Calculations on a germanium vacancy defect (Vac_{Ge}) in α-quartz germanium dioxide (charge -3, spin 1/2, about C1 symmetry, nucleus: O with 2 Ge at 1.74 to 1.91 Å, part of the defect, 3.72 Å from the atom with the most spin) with HSE06 (remark: this charge is never the stable one) yield a ¹⁷O A_iso of -0.01 MHz, an axial component of the ¹⁷O hyperfine tensor, (A∥ − A_iso)/2 of -0.23 MHz, a CQ(¹⁷O) of -5.99 MHz, an asymmetry parameter η of 0.82 and a Voronoi spin population of the atom of 0.000 electrons.
Calculations on the process ReI4(g) + e⁻ → ReI3(g) + I⁺(g) + 2e⁻ with ωB97M-V//ωB97X-D3(BJ) (remark: not checked against measurements; includes a large, rough spin-orbit shift) yield a thermochemical threshold Eth(0 K) of 12.27 eV.
Calculations on the mean line of the regular Si atoms inside the amorphous SiO2 in a stack of SiO2 on 3C-SiC(001) with PBEsol on HSE06 geometries (remark: one small model of the interface; the frozen core made Si's shifts 12% too large in test molecules) yield a standard deviation of the initial-state Si 2p core-level shift across atoms of 0.20 eV.
Calculations on an O atom (bonded to 3 In and 1 Zn; to 2 In and 1 Zn without the defect; 2.47 Å from the defect) at interstitial H (charge -1; as a hydroxyl; nearest metals Zn at 2.6 Å, In at 2.7 Å, In at 2.8 Å, Zn at 2.9 Å and In at 3.1 Å) in indium zinc oxide (amorphous, 2 In per 1 Zn) with r²SCAN (remark: not checked against measurements; a learned potential made the glass; it may ionize in a larger cell; metals trap two of the electrons, and in HSE06 such forms are almost never as stable as charge +1; without the cell's charged background, about 0.2 eV higher per unit of positive charge; with the core hole its sign may differ) yield an O 1s XPS binding energy shift (initial-state approximation) referenced to the mean of all O sites in the defect-free film of -0.04 eV and a defect-induced initial-state shift in the O 1s binding energy of the same atom of -0.11 eV.
Calculations on an O atom (bonded to 3 In and 1 Zn; to 2 In and 1 Zn without the defect; 2.65 Å from the defect) at interstitial H (charge -1; as H on metal; nearest metals Zn at 1.8 Å, In at 2.0 Å, In at 2.1 Å, Zn at 3.2 Å and In at 3.3 Å) in amorphous In-Ga-Zn oxide (In:Ga:Zn = 10:1:1) with r²SCAN (remark: not checked against measurements; a learned potential made the glass; usually not the lowest form at this charge; without the cell's charged background, about 0.2 eV higher per unit of positive charge; with the core hole its sign may differ) yield an O 1s XPS binding energy shift (initial-state approximation) referenced to the mean of all O sites in the defect-free film of -0.46 eV and a defect-induced initial-state shift in the O 1s binding energy of the same atom of -0.05 eV.
With r2SCAN+rVV10, we obtain for the reaction C2H2(g) → C2H2* (addition to dangling bonds; one C atom bonds to each site) at two top atoms that surface each other across a trough (bare Si and bare C) on 4H-SiC(11-20) that is otherwise covered with H (1.07 nm² cell) a length of the newly formed C-Si bond in the product of 1.87 Å and a C-C internuclear distance across the new bond in the optimized product structure of 1.51 Å.
Calculations on silver at the silicon position (Ag_{Si}) in α-silicon nitride [#159] (on the 6c site with 4 N neighbours at a mean 1.74 Å, with the pure elements as reservoirs) with HSE06 (remark: not checked against measurements) yield a ΔEf(q = -3) with the Fermi energy at the VBM of 17.87 eV.
Calculations on Ta_2 on unpassivated Si(100) p(2×2) (buckled-dimer reconstruction) with r2SCAN+rVV10 (remark: this method missed its lab check; reactions weren't searched for, so a lower one may exist) yield an energy of the surface-bond-breaking configuration relative to the lowest-energy intact configuration of -1.13 eV.
With r2SCAN-D4//ωB97X-D3(BJ), we obtain for the gas-phase dissociative ionization e⁻ + Ge(iPr)Cl3 → Ge(iPr)Cl2 + Cl⁺ + 2 e⁻ (remark: not checked against measurements) a thermochemical threshold Eth(0 K) of 16.96 eV.
Calculations on W on S's site beside a vacancy of S across the layer in free-standing monolayer 2H-WS2 with dielectric-dependent range-separated hybrid r2SCAN (remark: such values missed their lab check) yield a (2+/+) level relative to the valence band maximum of -0.17 eV, a (2+/+) level's depth below the conduction band minimum of 3.10 eV, an absolute (+2/+1) transition level (vacuum level = 0) of -6.60 eV, a (+/0) level relative to the valence band maximum of 0.91 eV, a (+/0) level's depth below the conduction band minimum of 2.02 eV and an absolute (+1/0) transition level (vacuum level = 0) of -5.53 eV.
Calculations on diffusion of interstitial magnesium in wurtzite zinc oxide [#186] (path: the lowest for long-range travel within one plane, charge +2) with PBEsol (remark: not checked against measurements) yield an Em of 0.84 eV.
Calculations on an O atom (bonded to 3 Ga; 2.68 Å from the defect) at an O vacancy holding one H (charge +1; as H on metal; the missing O was bonded to 3 Ga; nearest metals Ga at 1.8 Å, Ga at 2.0 Å, Ga at 2.3 Å, Zn at 3.2 Å and Ga at 3.3 Å) in gallium zinc oxide (amorphous, 2 Ga per 1 Zn) with HSE06 on r2SCAN geometries (remark: such values missed their lab check; a learned potential made the glass) yield a nuclear quadrupole coupling constant C_Q of ¹⁷O of 6.13 MHz.